DFT results

Task: estimate the r²SCAN result for a (2-1-13) slab of Ag3Te3Y [No. 148].
Answer: surface energy per unit area 0.3 J/m^2